According to hybrid DFT (HSE06), the Sb_{Ca} defect (site 2 of 3) in SrCa₃Hf₄O₁₂ (Pm) (1 of 6 replaced) has a calculated widest gap in the density of states around EF of 2.486 eV, a calculated highest occupied to lowest unoccupied eigenvalue gap of 1.942 eV, a net spin magnetic moment per cell of 1 μ_B and a maximum local spin moment of 0.183 μ_B.
According to hybrid DFT (HSE06), the As_{S} defect in Zn₅SSe₃Te (R3m) (1 of 4 replaced) has a calculated widest gap in the density of states around EF of 1.632 eV and a calculated highest occupied to lowest unoccupied eigenvalue gap of 0.000 eV.
At the GW (G₀W₀@r2SCAN) level, SrH₂O₂ (Pnma) shows a calculated widest gap in the density of states around EF of 6.740 eV and a calculated highest occupied to lowest unoccupied eigenvalue gap of 6.740 eV.
According to DFT (r2SCAN), the W_{Mo} defect (next to 4 S and 2 Te) in a sheet of Mo₂S₃Te (1 of 12 replaced) has a calculated widest gap in the density of states around EF of 1.416 eV and a calculated highest occupied to lowest unoccupied eigenvalue gap of 1.416 eV.
According to hybrid DFT (HSE06), a neutral K interstitial in KFeMo2O8 (P-3m1) (36-atom cell) has a calculated widest gap in the density of states around EF of 3.272 eV, a calculated highest occupied to lowest unoccupied eigenvalue gap of 0.000 eV, a net spin magnetic moment per cell of 14 μ_B and a maximum local spin moment of 4.037 μ_B.
According to hybrid DFT (HSE06), AgBiTe2 (R-3m) has a calculated widest gap in the density of states around EF of 0.362 eV and a calculated highest occupied to lowest unoccupied eigenvalue gap of 0.362 eV. Experimentally, AgBiTe2 (rocksalt (B1), Fm-3m) has a band gap of 0.3 eV.
According to DD-PBE0, the Ge_{As} defect in monazite-type lanthanum arsenate (P2₁/c) (1 of 4 replaced) has a calculated widest gap in the density of states around EF of 3.911 eV, a calculated highest occupied to lowest unoccupied eigenvalue gap of 3.439 eV, a net spin magnetic moment per cell of 1 μ_B and a maximum local spin moment of 0.767 μ_B.
At the hybrid DFT (HSE06) level, Cl substituting for Te (site 3 of 3) in BaAg2GeSeTe3 (P1) (1 in 12) (remark: doubtful) shows a calculated widest gap in the density of states around EF of 0.714 eV.
At the MS-PBEl level, the Ga_{Sn} defect in HfSnO₄ (P4̄2₁m) (1 of 4 replaced) shows a calculated widest gap in the density of states around EF of 2.994 eV and a calculated highest occupied to lowest unoccupied eigenvalue gap of 0.000 eV.
According to DSH, beryllium oxide (P6₃/m) has a calculated widest gap in the density of states around EF of 10.57 eV and a calculated highest occupied to lowest unoccupied eigenvalue gap of 10.57 eV. When BeO (P63mc) is measured, the band gap is 10.59 eV (ground-state structure, not zinc-blende; at Γ).
At the DSH level, the neutral V_{O} defect (site 3 of 4) in cadmium titanate (Pmc2₁) (supercell of 40 atoms) (remark: doubtful) shows a calculated widest gap in the density of states around EF of 2.088 eV. In experiments on undoped CdTiO3 (phase not stated), the band gap is 2.8 eV.
According to DFT (PBEsol), the neutral Zr_{Ba} defect (14-fold site) in Ba₂ZrTiN₄ (P4mm) (supercell of 32 atoms) (remark: doubtful: the moment doesn't fit the electron count, so bands are partly filled on this k-mesh) has a calculated widest gap in the density of states around EF of 0.835 eV and a calculated highest occupied to lowest unoccupied eigenvalue gap of 0.000 eV.